Computed values

r2SCAN+rVV10 predicts that polar orthorhombic (Pca21) ZrO2 with Sn on 6.25% of the cation sites ((001) film at -2% biaxial strain, one quasi-random Zr30Sn2O64 cell) (remark: not checked against measurements) has an ε<sub>r</sub>^S (static, mean) of 23.0, a through-thickness static dielectric constant at fixed strain of 25.7, a one third of the trace of the optical dielectric tensor of 5.04, a static relative permittivity ε<sub>r</sub> along the long axis a at constant strain of 19.7, a static relative permittivity ε<sub>r</sub> along the b axis at constant strain of 23.5 and a static relative permittivity ε<sub>r</sub> along the polar c-axis at constant strain of 25.7. rev-vdW-DF2//r2SCAN+rVV10 gives the etch step (*Ge)(*GeF)2GeF + MeOH(g) → (*Ge)(*GeF)2Ge(OCH3) + HF(g) (MeOH replacing F) on Ge(110), with one F on each top Ge atom (1.36 nm² cell) (remark: not checked against measurements) an energy of adsorption before the reaction step (negative if bound) of -0.67 eV, an E<sub>rxn</sub>, isolated reactants to isolated products of -0.07 eV, a reaction energy from the separated reactants to the adsorbed products, before desorption of -0.40 eV and a desorption energy (E<sub>des</sub>) of the gas-phase product of 0.32 eV. PBE0-D3(BJ) on a saddle from the learned potential OrbMol-v2 gives the gas-phase abstraction TaBr5 + GeH3 → TaBr4 + GeH3Br (remark: not checked against measurements; DFT didn't confirm this saddle; strong spin-orbit coupling is left out) a TS electronic energy relative to isolated reactants (doublet surface) of -61.5 kJ mol⁻¹. HSE06 hybrid DFT gives the (F<sub>i</sub>–N<sub>O</sub>) defect complex in alpha-quartz O<sub>2</sub>Si (net magnetization 1 μB (q = +1), 0 μB (q = 0)) a mass-weighted structural difference ΔQ = (Σ m<sub>i</sub> ΔR_i²)^½ between charge states +1 and 0 of 1.92 amu^½ Å and a largest shift in atomic position between the relaxed +1 and 0 charge states of 0.18 angstrom. RPBE//rev-vdW-DF2 gives BH3 adsorbed on Pt(111) (remark: the same calculation in rev-vdW-DF2 missed its lab check on binding energies) a harmonic Gibbs free energy of adsorption at 10 Pa and 200 °C of -0.57 eV, a harmonic Gibbs free energy of adsorption at 10 Pa and 300 °C of -0.32 eV and a harmonic Gibbs free energy of adsorption at 10 Pa and 400 °C of -0.07 eV. r2SCAN+rVV10 predicts that the band of the N-H stretch of hydrogen-bonded NH2 bonded to Ga (one mode per cell) at the reacting site after the step N-H* + HfCl4 → N-HfCl3* + HCl on NH<sub>2</sub>/H-terminated GaN(10-10) (one NH<sub>2</sub> on each surface Ga, one H on each surface N) (computational cell 1.0 nm² in area) (remark: the product may have lower forms) has a harmonic wavenumber of 3280 cm⁻¹ and a harmonic vibrational frequency upon H-to-D isotopic substitution of 2385 cm⁻¹. r2SCAN on r2SCAN+rVV10 geometries predicts that a C atom (bonded to H, N and C; one of 2 alike) of intact adsorbed pyridine on Si<sub>0.5</sub>Ge<sub>0.5</sub>(100)-(2×1) with the dangling bond of every dimer atom saturated by one Cl (adsorption density 0.82 nm⁻²) (remark: one random arrangement of the alloy; a bond of the surface opens; less sure, as electrons probably drifted into a level that the hole pulls down) has a final-state Bader charge of C, including the core-hole charge of -0.70 e and a gain in QTAIM electron population of the adsorbate due to the core hole (exaggerates the charge transfer) of 0.43. r2SCAN meta-GGA predicts that an O atom (bonded to 2 In and 1 Zn; to 3 In and 1 Zn without the defect; 3.72 Å from the defect) at an O vacancy holding two H (charge 0; as two H on metals; the missing O was bonded to 2 In and 2 Zn; nearest metals Zn at 1.8 Å, In at 2.2 Å, In at 2.4 Å, Zn at 2.6 Å and Ga at 3.3 Å) in amorphous oxide with a metal composition of In:Ga:Zn = 1:1:2 (remark: such values missed their lab check; a learned potential made the glass) has a ¹⁷O C_Q of 3.34 MHz and an asymmetry η<sub>Q</sub> of the quadrupole coupling tensor of 0.56. ωB97M-V/C-PCM//B3LYP-D4 predicts that the aqueous cleavage of the Si-N bond of SiF3-NHSiH3 (a cluster model of silicon nitride) by HF (2 further explicit waters, etchant at 1 mol/L, associative path) (remark: this method missed its lab check; in ωB97M-V/SMD it lies below a neighboring minimum, so is no barrier from that side) has a ΔG(separated reactants → TS2) at 25 °C (H transfer) of 21.2 kJ mol⁻¹. rev-vdW-DF2 predicts that decomposition of adsorbed WO(C<sub>6</sub>H<sub>6</sub>) to adsorbed WO and adsorbed C<sub>6</sub>H<sub>6</sub> on the W(110) surface (remark: this method puts whole depositions too far uphill; an adsorbate's ring lies on the surface, and has nearly left its metal) has a ΔE of reaction with adsorbates at infinite separation of 0.54 eV. r2SCAN with HSE06 band edges predicts that the Pt<sub>i</sub> defect in wurtzite InN (remark: a lower state may be missing; a further charge may be stable; this method missed its lab check) has a max. stable charge state q of 2 e and a q<sub>min</sub> (lowest stable charge state) of 0.00 e. r2SCAN+rVV10 predicts that polar Pca2₁ Hf<sub>0.5</sub>Zr<sub>0.5</sub>O<sub>2</sub> containing Sr on 6.25% of cation sites together with compensating O-site vacancies on 3.12% of O sites (film constrained in plane to the (111) net of the polar phase, biaxially strained by -2%, own lowest-energy orientation, alloy modeled by one Hf<sub>15</sub>Zr<sub>15</sub>Sr<sub>2</sub>O<sub>62</sub> SQS) has a volume per cation site of 33.41 Å3 and an average in-plane stress (positive = tensile, negative = compressive) of -7.0 GPa. PBEsol (partly with r2SCAN force constants) + T-matrix and Boltzmann transport predicts that the Fe<sub>Ga</sub> defect in beta-Ga<sub>2</sub>O<sub>3</sub> (Ga_oct site, q = +1, 2 unpaired electrons, phonon–free-carrier scattering neglected, directional average) (remark: the same calculation in r2SCAN missed its lab check on dopants that give free carriers; the defect's scattering is probably a little low; leaves out scattering by the defect's spin or reorientation; the change in the bonds probably reaches beyond the atoms calculated; sensitive to a small gap between the defect's levels) has a concentration of defects at which the phonon thermal conductivity at 300 K falls by 10% of 2.1e+20 per cm³. optB88-vdW on rev-vdW-DF2 geometries predicts that an ordered monolayer of the thiol C6H6S (R-SH → RS* + ½ H2, R = phenyl) on bare CoSi2(111), ending in a Si-Co-Si trilayer (molecular coverage 3.28 nm⁻², 2 per periodic cell) (remark: not checked against measurements; noisy by about 0.05 eV) has a WF of the uncoated surface of 5.31 eV. HSE06 hybrid DFT predicts that the Bi<sub>Y</sub> defect in cubic O<sub>3</sub>Y<sub>2</sub> (charge -3, spin 1/2, on the Y site with 6 O at a mean 2.28 Å, about C1 symmetry, nucleus: Y with 6 O at 2.13 to 2.48 Å, 3.28 Å from the atom with the most spin) (remark: this charge is never the stable one; the isotropic part lacks core polarization) has a ⁸⁹Y Fermi contact coupling a<sub>iso</sub> of -14.8 MHz and an anisotropic ⁸⁹Y hyperfine parameter b (A∥ = a + 2b) of -2.18 MHz. r2SCAN meta-GGA predicts that Co substituting for Sc at the coincidence interface of Al<sub>3</sub>Sc(111) with Ti-terminated TiN(111) (area per solute 0.87 nm², supercell with 1:4 surface cells, rotation angle 0°, in-plane strains in TiN of -3.4% and -3.4%) (remark: not checked against measurements; an idealized interface, with no sites tried inside the TiN) has a solute segregation energy to the energetically preferred site from a substitutional site in bulk Al<sub>3</sub>Sc (negative if bound) of -1.14 eV.